| Compound | Symmetry | Case | Theory | Remark | Result |
|---|---|---|---|---|---|
| AlN | P63mc | threading screw (c-type) dislocation, Burgers vector [0001], line along [0001], core structure: double 6 ring, with bonds between like atoms, dipole array with cores 19 Å apart | dielectric-dependent r2SCAN hybrid on r2SCAN geometries | the same calculation in r2SCAN missed its lab check | E_core − E_core(lowest structure in r2SCAN) 0.287 eV/Å |
| GaSb | F-43m | perfect 60° dislocation, Burgers vector 1/2⟨110⟩, line along ⟨110⟩, glide plane (111), core structure: Ga core: glide set, with a 5/7 ring and a single period; Sb core: glide set, with a 5/7 ring and its core atoms paired along the line, dipole array with cores 21 Å apart | HSE06 on r2SCAN geometries | the same calculation in r2SCAN missed its lab check | average excess core energy per unit length of the Ga and Sb cores over the most stable r2SCAN structure 0.021 eV/Å |
| GaAs | F-43m | perfect screw dislocation, Burgers vector 1/2⟨110⟩, line along ⟨110⟩, core structure: shuffle set, in the middle of a six-membered ring, dipole array with cores 20 Å apart | DFT-r2SCAN | this method missed its lab check | E_core − E_core(lowest structure in r2SCAN) 0.039 eV/Å |
| indium(III) phosphide (InP) | F4̄3m | perfect screw dislocation, Burgers vector 1/2⟨110⟩, line along ⟨110⟩, core structure: shuffle set, in the middle of a six-membered ring, dipole array with cores 20 Å apart | DFT-r2SCAN | this method missed its lab check | E_core − E_core(lowest structure in r2SCAN) 0.010 eV/Å |